First-principles data

tetragonal ThPd5Ga2 (I4/mmm) was studied in r2SCAN, where its bulk elastic modulus equals 153 GPa.
NaSr2AsO4 (Pmn21) was studied in r2SCAN, where its net spin moment equals 0.00 μ_B/atom.
Within r2SCAN, double perovskite Sr2YTaO6 is found to have a density of 6.38 g/cc, an energy relative to competing phases of -45 meV atom⁻¹ and an E_coh of 6.74 eV per atom.
The (40-3) surface plane of monoclinic Sc2Zr3CoNi4Sn5 (C2) was studied in r2SCAN, where its surface energy σ equals 1.61 J/m2.
A-type Tm2SiO5 was studied in r2SCAN (remark: 4f moments left out), where its net spin moment equals 0.00 μ_B/atom.
alpha-Ga4GeO8 (C2/m) was studied in r2SCAN, where its net spin moment equals 0.00 μ_B/atom.
Within r2SCAN+rVV10, the (21-30) surface plane of hexagonal Nb5Ge3C (P63/mcm) is found to have a surface energy σ of 2.47 J/m2.
The (10-2) surface plane of monoclinic YThSi2 (P21/m) was studied in r2SCAN, where its E_vac − EF equals 3.55 eV.
Within the study of adsorption in HSE06 (starting from r2SCAN's structures), the (11-22) surface of LiBaP (P-6m2) is found to have an energy of adsorption of CO from the Heyd–Scuseria–Ernzerhof (HSE06) functional of -0.81 eV.
Within r2SCAN+rVV10, K8FeSb7S16 (C2) is found to have a net spin moment of 0.00 μ_B/atom.
tetragonal Mg4TcN5 (I-4) was studied in HSE06, where its calculated VBM–CBM gap equals 2.62 eV.
Within r2SCAN+rVV10, GaAsO4 (C2221) is found to have a bulk elastic modulus of 22 GPa.
trigonal ScZrCoNi2ZnSb3 (P3m1) was studied in r2SCAN+rVV10, where its bulk elastic modulus equals 124 GPa.
herzenbergite (SnS) was studied in HSE06, where its calculated min. direct gap equals 1.36 eV and its calculated E_gap with SO coupling equals 1.14 eV. In the lab, SnS (Pnma) shows a smallest direct gap of 1.3 eV (orthorhombic, approximate) and a band gap of 1.1 eV (herzenbergite, indirect).
orthorhombic Ba2GeSiN4 (Cmc21) was studied in HSE06, where its calculated min. direct gap equals 3.89 eV.
tetragonal Nb5Ge2B (I4/mcm) was studied in r2SCAN, where its net spin moment equals 0.00 μ_B/atom.